Task: estimate the LAK result for AlGa6InN8 (space group Cm) (-1.5% [100] uniaxial strain).
Answer: mean electron mass 0.21 electron masses

Q: What does r²SCAN+D3(BJ) give for In2SeS (space group P-6m2) (+2% (0001) biaxial strain, out-of-plane dimension fixed)?
A: The mean electron mass is 0.14 electron masses.

Task: estimate the SCAN result for a 2D form of Al6Se5S (remark: doubtful).
Answer: mean electron mass 0.51 electron masses

Q: What does GLLB-SC give for a sheet of WMoSe4 (on the lattice of WMoS4)?
A: The mean electron mass is 0.63 electron masses.

Task: estimate the PBE result for SnHfO4 (space group P2/c) ((010)-plane biaxial strain: -2.4%).
Answer: mean electron mass 0.46 electron masses

Task: estimate the mBJ result for MgCdZnO3 (space group P21).
Answer: mean electron mass 0.39 electron masses

Q: What does r²SCAN+D3(BJ) give for YPaO4 (space group I41/amd) (+4.5% biaxial strain in the (001) plane, other dimensions held)?
A: The mean electron mass is 2.51 electron masses.

Task: estimate the LDA result for lithium niobate-type ZnGeO3 ((10-10)-plane biaxial strain: -2%).
Answer: mean electron mass 0.25 electron masses

Task: estimate the r²SCAN+D3(BJ) result for HgCdCl4 (space group P-4m2).
Answer: mean electron mass 0.33 electron masses

Task: estimate the PBE result for SnZrSr2O6 (space group I4/m) ((110)-plane biaxial strain: -1%) (remark: doubtful).
Answer: mean electron mass 0.48 electron masses

Task: estimate the PBE+D3(BJ) result for Al4P3As (space group R3m) (+1.5% [0001]/[11-20] shear strain) (remark: doubtful).
Answer: mean electron mass 0.33 electron masses

Q: What does PBEsol give for VTaO5 (space group P2/m) (at 10 gigapascals) (remark: doubtful)?
A: The mean electron mass is 0.84 electron masses.

Task: estimate the LDA result for MgSiO3 (space group C2/m).
Answer: mean electron mass 0.39 electron masses

Task: estimate the PBE result for TiMg2SiO6 (space group R3).
Answer: mean electron mass 2.11 electron masses

Q: What does PBEsol+U give for MgZnO2 (space group P3m1)?
A: The mean electron mass is 0.26 electron masses.

Q: What does r2SCAN give for InLiS2 (space group I-42d) (constrained to the LiInSe2 lattice)?
A: The mean electron mass is 0.33 electron masses.

Q: What does mBJ give for Ga3ScO6 (space group R3)?
A: The mean electron mass is 0.42 electron masses.

Task: estimate the r2SCAN result for Mg8S7Se (space group P3m1) (+1% uniaxial strain along [0001]).
Answer: mean electron mass 0.27 electron masses

Q: What does r²SCAN+D3(BJ) give for HfSSe (space group P3m1)?
A: The mean electron mass is 0.57 electron masses.

Q: What does r2SCAN give for marcasite RuP2 (uniaxially strained by +3% along [100], zero transverse strain)?
A: The mean electron mass is 0.63 electron masses.

Task: estimate the PBEsol result for Ge5SiN8 (space group R-3m) (-2.4% [1-100] uniaxial strain).
Answer: mean electron mass 0.37 electron masses

Task: estimate the LAK result for LuYSi2O7 (space group C2) (+1% [001] uniaxial strain).
Answer: mean electron mass 0.51 electron masses

Task: estimate the PBE result for lonsdaleite (C) (+2% (0001) biaxial strain, out-of-plane dimension fixed).
Answer: mean electron mass 0.39 electron masses
In experiments on unstrained C (diamond, Fd-3m), the electron mass is 0.386 m_e (single crystal, conductivity, time-resolved cyclotron resonance).

Task: estimate the PBEsol result for BiTlRb2Cl6 (space group Fm-3m) (constrained to the Cs2TlBiCl6 lattice).
Answer: mean electron mass 0.27 electron masses

Q: What does r2SCAN give for Al2Y5LaO12 (space group Cm)?
A: The mean electron mass is 0.57 electron masses.

Task: estimate the PBE result for cubic BiAgCs2Cl6.
Answer: mean electron mass 0.37 electron masses

Q: What does PBEsol give for Ge3Si3N8 (space group Pm) (-2% biaxial strain in the (010) plane)?
A: The mean electron mass is 0.41 electron masses.

Q: What does r2SCAN give for MoW3O12 (space group Amm2) (+1.2% [010] uniaxial strain) (remark: doubtful)?
A: The mean electron mass is 0.27 electron masses.

Q: What does PBEsol give for Sc2O3 (space group R3m) (+1.2% [11-20] uniaxial strain) (remark: doubtful)?
A: The mean electron mass is 0.88 electron masses.

Task: estimate the PBEsol result for α-Si3N4 (space group P31c).
Answer: mean electron mass 0.69 electron masses
In the lab, Si3N4 (amorphous) shows an electron mass of 0.5 m_e (film, approximate value).

Q: What does PBE give for SnSrS3 (space group R3m)?
A: The mean electron mass is 0.25 electron masses.

Task: estimate the PBEsol result for ZrSiO4 (space group Cmmm) (at 5 gigapascals).
Answer: mean electron mass 0.59 electron masses